Computed values

| Crystal | Symmetry | System | Method | Remark | Result |
|---|---|---|---|---|---|
| 4H-silicon carbide | - | Mg–Ti complex (Mg_Si–Ti_Si), 4H polytype, charge 0, spin 1, on the quasi-cubic site of Si and the quasi-cubic site of Si, about C1 symmetry, nucleus: Si with 4 C at 1.85 to 1.88 Å, 1.85 Å from the atom with the most spin | PBEsol on HSE06 geometries | the ground state is unsure | ∫(ρ↑ − ρ↓) dV over the atom's Voronoi cell 0.006 electrons |
| germanium-I | - | vacancy–F complex (V_Ge–F_i), at the measured lattice, charge 0, spin 1/2, about Cs symmetry, nucleus: Ge with 4 Ge at 2.45 Å, 6.15 Å from the atom with the most spin | DD-PBE0 on HSE06 geometries | sensitive to the k-mesh | ∫(ρ↑ − ρ↓) dV over the atom's Voronoi cell 0.025 electrons |
| carbon (C) | Fd-3m | Zn on a lattice site (Zn_C), charge 0, spin 1, about C2v symmetry, nucleus: C with 4 C at 1.53 to 1.55 Å, 2.34 Å from the atom with the most spin, mean of 6 alike | r2SCAN on HSE06 geometries | - | ∫(ρ↑ − ρ↓) dV over the atom's Voronoi cell 0.039 electrons |
| monoclinic ZrO2 | P21/c | La on Zr's site next to Nb on Zr's site, charge +1, spin 1/2, about C1 symmetry, nucleus: Nb with 7 O at 1.87 to 2.30 Å, part of the defect, 4.65 Å from the atom with the most spin | DD-PBE0 on HSE06 geometries | a lower, rearranged state exists | ∫(ρ↑ − ρ↓) dV over the atom's Voronoi cell 0.000 electrons |
| α-quartz germanium dioxide | P3_121 | Al–Si complex (Al_Ge–Si_Ge), charge +1, spin 1, about C1 symmetry, nucleus: Si with 4 O at 1.60 to 1.70 Å, part of the defect, 4.53 Å from the atom with the most spin | HSE06 | - | ∫(ρ↑ − ρ↓) dV over the atom's Voronoi cell -0.015 electrons; s-orbital spin population in the atom's PAW sphere -0.004 electrons; p-projected spin magnetization within the atom's PAW sphere -0.010 electrons; integrated d spin density inside the atomic PAW sphere -0.004 electrons |
| rutile titanium dioxide | - | Re incorporated on the Ti sublattice (Re_Ti), charge 0, spin 3/2, about D2h symmetry, nucleus: Re with 6 O at 2.00 Å, part of the defect and with the most spin | PBEsol on HSE06 geometries | - | ∫(ρ↑ − ρ↓) dV over the atom's Voronoi cell 1.774 electrons |
| corundum (alumina) | - | La–Cu complex (La_Al–Cu_i), charge +3, spin 1, about C1 symmetry, nucleus: La with 9 O at 2.12 to 2.89 Å, part of the defect, 4.09 Å from the atom with the most spin | PBEsol on HSE06 geometries | - | ∫(ρ↑ − ρ↓) dV over the atom's Voronoi cell 0.006 electrons |
| ordered Hf0.5Zr0.5O2 | Pc | Ta–vacancy complex (Ta_Hf–V_O), polar orthorhombic phase, Hf and Zr in alternate (001) planes, charge -2, spin 1/2, on the O site with 1 Hf and 2 Zr at a mean 2.11 Å, about C1 symmetry, nucleus: O with 1 Hf at 2.05 Å, 1 Ta at 2.12 Å and 1 Zr at 2.15 Å, 2.12 Å from the atom with the most spin | r2SCAN on HSE06 geometries | - | ∫(ρ↑ − ρ↓) dV over the atom's Voronoi cell 0.043 electrons |
| 3C-gallium phosphide | - | Os incorporated on the Ga sublattice (Os_Ga), charge 0, spin 1/2, about C3v symmetry, nucleus: Ga with 4 P at 2.36 to 2.37 Å, 3.93 Å from the atom with the most spin, mean of 3 alike | PBEsol on HSE06 geometries | - | ∫(ρ↑ − ρ↓) dV over the atom's Voronoi cell 0.037 electrons |
| wurtzite GaN | P63mc | Os on Ga's site, charge 0, spin 1/2, about Cs symmetry, nucleus: Ga with 4 N at 1.93 to 1.95 Å, 3.13 Å from the atom with the most spin, mean of 2 alike | HSE06 | - | ∫(ρ↑ − ρ↓) dV over the atom's Voronoi cell 0.012 electrons; s-orbital spin population in the atom's PAW sphere -0.002 electrons; p-projected spin magnetization within the atom's PAW sphere -0.001 electrons; integrated d spin density inside the atomic PAW sphere 0.004 electrons |
| baddeleyite-type hafnium oxide | - | F–Y complex (F_O–Y_Hf), charge +1, spin 1/2, on the O site with 3 Hf at a mean 2.08 Å, about C1 symmetry, nucleus: Hf with 7 O at 2.04 to 2.24 Å, 2.15 Å from the atom with the most spin | r2SCAN on HSE06 geometries | - | ∫(ρ↑ − ρ↓) dV over the atom's Voronoi cell -0.012 electrons |
| silicon-I | - | B–Ni complex (B_Si–Ni_i), charge 0, spin 1/2, about Cs symmetry, nucleus: Si with 1 B at 2.17 Å, 3 Si at 2.38 to 2.42 Å and 1 Ni at 2.54 Å, 2.54 Å from the atom with the most spin | DD-PBE0 on HSE06 geometries | another electronic state than HSE06's | ∫(ρ↑ − ρ↓) dV over the atom's Voronoi cell 0.019 electrons |
| cubic indium phosphide | F-43m | Na incorporated on the In sublattice (Na_In), charge -1, spin 1/2, about C3v symmetry, nucleus: In with 4 P at 2.50 to 2.58 Å, 5.17 Å from the atom with the most spin, mean of 6 alike | DD-PBE0 on HSE06 geometries | - | ∫(ρ↑ − ρ↓) dV over the atom's Voronoi cell 0.000 electrons |
| beta-silicon nitride | P6_3/m | Re incorporated on the Si sublattice (Re_Si), charge 0, spin 1/2, about Cs symmetry, nucleus: Si with 4 N at 1.72 to 1.74 Å, 3.31 Å from the atom with the most spin, mean of 2 alike | PBEsol on HSE06 geometries | - | ∫(ρ↑ − ρ↓) dV over the atom's Voronoi cell 0.009 electrons |
| zinc-blende Si0.5Ge0.5 | - | Hg incorporated on the Si sublattice (Hg_Si), an ordered alloy, charge -1, spin 1/2, about Cs symmetry, nucleus: Si with 4 Ge at 2.40 Å, 5.97 Å from the atom with the most spin, mean of 2 alike | HSE06 | sensitive to the k-mesh | ∫(ρ↑ − ρ↓) dV over the atom's Voronoi cell 0.016 electrons; s-orbital spin population in the atom's PAW sphere 0.001 electrons; p-projected spin magnetization within the atom's PAW sphere 0.006 electrons |
| cubic gallium arsenide | - | Ga–vacancy complex (Ga_As–V_As), charge 0, spin 1/2, about C1 symmetry, nucleus: Ga with 1 Ga at 2.41 Å and 3 As at 2.45 to 2.50 Å, 2.41 Å from the atom with the most spin | DD-PBE0 on HSE06 geometries | - | ∫(ρ↑ − ρ↓) dV over the atom's Voronoi cell 0.020 electrons |
| cubic Y2O3 | Ia-3 | N on O's site next to a vacancy of Y, charge +1, spin 1/2, on the Y site with 6 O at a mean 2.28 Å, about C1 symmetry, nucleus: Y with 6 O at 2.16 to 2.80 Å, 3.72 Å from the atom with the most spin | PBEsol on HSE06 geometries | - | ∫(ρ↑ − ρ↓) dV over the atom's Voronoi cell 0.004 electrons |
| magnesium oxide (MgO) | Fm-3m | Al–Ti complex (Al_Mg–Ti_Mg), charge +1, spin 1, about C2v symmetry, nucleus: Ti with 6 O at 2.14 to 2.17 Å, part of the defect and with the most spin | r2SCAN on HSE06 geometries | - | ∫(ρ↑ − ρ↓) dV over the atom's Voronoi cell 1.653 electrons |
| IGZO (InGaZnO4) | P2/m | Os incorporated on the Ga sublattice (Os_Ga), Ga and Zn ordered in rows, charge 0, spin 3/2, about Cs symmetry, nucleus: Zn with 4 O at 1.96 to 2.01 Å, 3.54 Å from the atom with the most spin, mean of 2 alike | PBEsol on HSE06 geometries | - | ∫(ρ↑ − ρ↓) dV over the atom's Voronoi cell 0.014 electrons |
| quartz (silica) | P3_221 | Ga–Ge complex (Ga_Si–Ge_Si), charge 0, spin 1/2, about C1 symmetry, nucleus: Si with 4 O at 1.60 to 1.62 Å, 3.62 Å from the atom with the most spin | DD-PBE0 on HSE06 geometries | HSE06, which gave the structure, may spread the hole too far | ∫(ρ↑ − ρ↓) dV over the atom's Voronoi cell 0.000 electrons |
| HfSiO4 | I41/amd | Co on Hf's site, charge -3, spin 1, about C2v symmetry, nucleus: Si with 4 O at 1.59 to 1.64 Å, 3.77 Å from the atom with the most spin, mean of 2 alike | HSE06 | - | ∫(ρ↑ − ρ↓) dV over the atom's Voronoi cell 0.000 electrons |
| boron nitride (BN) | F-43m | vanadium incorporated on the B sublattice, charge +1, spin 1/2, about D2d symmetry, nucleus: V with 4 N at 1.79 Å, part of the defect and with the most spin | PBEsol on HSE06 geometries | not a gapped ground state in this method | ∫(ρ↑ − ρ↓) dV over the atom's Voronoi cell 0.898 electrons |
| rutile SnO2 | P42/mnm | Mn on Sn's site, charge +1, spin 2, about C2v symmetry, nucleus: Sn with 6 O at 2.02 to 2.25 Å, 3.94 Å from the atom with the most spin, mean of 2 alike | r2SCAN on HSE06 geometries | - | ∫(ρ↑ − ρ↓) dV over the atom's Voronoi cell -0.006 electrons |